GW (G0W0 from HSE06) predicts that CaTlInBrCl3 (Cm, #8) has a computed E_gap of 5.11 eV.